{"formula": "rhombohedral Sc2HfVO6", "sg": "R3", "xc": "r²SCAN+U", "electron effective mass m* [m0]": 5.70}
{"formula": "orthorhombic Cs2AgZn(SCN)5", "sg": "Pmn21", "xc": "r²SCAN shifted to the HSE06 gap", "photon energy hν at the 1 per micron onset of direct absorption [eV]": 4.24, "computed blueshift of the absorption onset from the bandgap [eV]": 0.07, "photon energy hν at the 10 per micron onset of direct absorption [eV]": 4.85, "direct optical absorption coefficient α at λ = 589 nm [per μm]": 0.00, "ideal solar cell efficiency for a 0.5 μm thick absorber with direct absorption only [%]": 0.0}
{"formula": "tetragonal SrIrSn2Ge", "sg": "I4mm", "xc": "DFT (r2SCAN)", "N(E_F) [per eV per atom]": 0.38}
{"formula": "tetragonal ordered LaPd2Ga1.5Al0.5", "sg": "P-4m2", "xc": "DFT (r2SCAN)", "per-atom electron population of the occupied La(5d) states": 2.0, "La 5d-band center vs. E_F (occupied states) [eV]": -2.39, "per-atom electron population of the occupied La(4f) states": 0.2, "La 4f-band center vs. E_F (occupied states) [eV]": -1.85, "per-atom electron population of the occupied Pd(4d) states": 9.3, "Pd 4d-band center vs. E_F (occupied states) [eV]": -3.48}
{"formula": "tetragonal La2Pt2O5", "sg": "P42/m", "xc": "hybrid DFT (HSE06)", "computed band-gap energy [eV]": 3.25}
{"formula": "Ba2InHfO6", "sg": "Fm-3m", "xc": "DFT (r2SCAN)", "distance between the nearest hafnium and oxygen atoms [Å]": 2.07, "distance between the nearest indium and oxygen atoms [Å]": 2.15, "distance between the nearest barium and oxygen atoms [Å]": 2.98}
{"formula": "EuAt2", "sg": "P-3m1", "xc": "r²SCAN+rVV10 shifted to the HSE06 gap", "refractive index for 589 nm light polarised normal to the c axis": 2.13, "refractive index for 589 nm light polarised parallel to the c-axis": 2.04}
{"formula": "SrCdB2O5", "sg": "C2/c", "xc": "r²SCAN + spin-orbit coupling", "r²SCAN energy gap with spin-orbit interaction [eV]": 3.99}
{"formula": "C15H10KNO5", "sg": "P21", "xc": "r²SCAN+rVV10", "electron effective mass m* [m0]": 8.10}
{"formula": "LiAgIn2S4", "sg": "I-42m", "xc": "DFT (r2SCAN)", "average volume per atom [A^3/atom]": 23.6}
{"formula": "Mg8PdGa2", "sg": "C2/m", "xc": "DFT (r2SCAN)", "shear modulus of elasticity [GPa]": 27.2, "Young's modulus of elasticity [GPa]": 69.4, "Poisson's ratio": 0.27, "density [g cm⁻³]": 3.37, "bulk modulus B [GPa]": 51.0, "universal anisotropy factor A_U": 0.88}
{"formula": "rhombohedral Tl2CdMnCl6", "sg": "R-3", "xc": "r²SCAN+U+rVV10", "electron effective mass in the ab plane [m0]": 0.54, "electron mass parallel to the c-axis [m0]": 0.45}